crystal & case & method & remark & result \\
\hline
CH$_{3}$CH$_{2}$I* → CH$_{2}$CH$_{2}$I* + H* on Cu(111) & - & optB88-vdW//rev-vdW-DF2 & the same calculation in rev-vdW-DF2 missed its lab check; a reactant or product has no intact minimum & activation barrier from the adsorbed reactant 1.80 eV; energy of the transition state relative to the gas-phase reactant 1.08 eV \\
CCHCHC* → 2 CHC* on N/Ti-terminated TiN(100) & - & rev-vdW-DF2 & this method missed its lab check; a much lower path may exist & activation barrier from the adsorbed reactant 2.06 eV \\
the reaction Zn(C2H5)2F* → Zn(C2H5)F* + C2H5* on Ru(0001) & - & rev-vdW-DF2 & this method missed its lab check & activation barrier from the adsorbed reactant 0.03 eV \\
the reaction CH3OH* → CH3* + OH* on Mo(110) precovered with 10.7 F per nm² & 1.12 nm² cell & r2SCAN+rVV10//rev-vdW-DF2 & the same calculation in rev-vdW-DF2 missed its lab check on clean surfaces' barriers; the layer rearranges into a lower form than its reference; the layer has a lower arrangement that the search missed; counts from the reactant's rearranged layer; the top may be too high, as its layer is in a higher form than the reactant's & activation barrier from the adsorbed reactant 1.07 eV \\
reaction Ta(N(CH3)2)(NH3)* → Ta(N(CH3)2)(NH2)* + H* on N-terminated ε-TaN(10-11) & - & RPBE//rev-vdW-DF2 & - & activation barrier from the adsorbed reactant 1.01 eV \\
dissociation of adsorbed CH$_{3}$C(CH)CH$_{2}$ into CH$_{3}$C(C)CH$_{2}$* and H* on Al-terminated RuAl(100) & - & RPBE//rev-vdW-DF2 & - & activation barrier from the adsorbed reactant 1.28 eV \\
Co(CH$_{3}$N(CH$_{3}$)CH$_{2}$CHN(CH$_{3}$)CH$_{3}$)* → Co* + CH$_{3}$N(CH$_{3}$)CH$_{2}$CHN(CH$_{3}$)CH$_{3}$* on CoAl(110) (mixed Al/Co termination) & - & rev-vdW-DF2 & this method missed its lab check & activation barrier from the adsorbed reactant 1.32 eV \\
the reaction H2O* → OH* + H* on Al/Ir-terminated IrAl(110) & - & rev-vdW-DF2 & this method missed its lab check & activation barrier from the adsorbed reactant 0.49 eV; energy of the transition state relative to the gas-phase reactant -0.12 eV \\
reaction AlH3(N(CH3)3)* → AlH3* + N(CH3)3* on Al/Ni-terminated NiAl(110) precovered with 3.7 (Cp) per nm² & surface cell area 1.64 nm² & RPBE//rev-vdW-DF2 & only an estimate, as no saddle converged; the reactant is unbound in this method, so this means little; the top lies below the separated reactants or products & activation barrier from the adsorbed reactant -0.17 eV \\
the reaction SiF2I2* → SiFI2* + F* on Si-terminated IrSi(011) (axes b < a < c) & - & r2SCAN+rVV10//rev-vdW-DF2 & the same calculation in rev-vdW-DF2 missed its lab check; only an estimate, as no saddle converged & activation barrier from the adsorbed reactant 0.62 eV; energy of the transition state relative to the gas-phase reactant -0.09 eV \\
the reaction SiHCl* → SiCl* + H* on Si/Ti-terminated Ti5Si3(0001) & - & optB88-vdW//rev-vdW-DF2 & the same calculation in rev-vdW-DF2 missed its lab check; the program warned about an electronic state; the barrier may be too low, as DFT didn't follow the whole path & activation barrier from the adsorbed reactant 0.77 eV \\
reaction cyclo[CCHCHCHCHCH]* → cyclo[CCCHCHCHCH]* + H* on Mo/Si-terminated tetragonal MoSi2(110) & - & optB88-vdW//rev-vdW-DF2 & the same calculation in rev-vdW-DF2 missed its lab check & activation barrier from the adsorbed reactant 0.33 eV \\
the reaction SiH2F* → SiHF* + H* on Si-terminated TaSi2(10-12) & - & RPBE//rev-vdW-DF2 & the surface itself rearranges & activation barrier from the adsorbed reactant 0.32 eV \\
splitting of CH$_{3}$N(CH)NH$_{2}$* into co-products CH$_{3}$NCH* and NH$_{2}$* on the (111) face of nickel & - & optB88-vdW//rev-vdW-DF2 & the same calculation in rev-vdW-DF2 missed its lab check & activation barrier from the adsorbed reactant 0.30 eV \\
reaction cyclo[CH2CHCHCHCHCH]* → C6H6* + H* on Si-terminated Mo5Si3(110) & - & r2SCAN+rVV10//rev-vdW-DF2 & the same calculation in rev-vdW-DF2 missed its lab check & activation barrier from the adsorbed reactant 0.85 eV \\
decomposition of chemisorbed or physisorbed NiI$_{2}$ to surface-bound NiI and I on Ni/Si-terminated NiSi(111) & - & rev-vdW-DF2 & this method missed its lab check & activation barrier from the adsorbed reactant 0.07 eV \\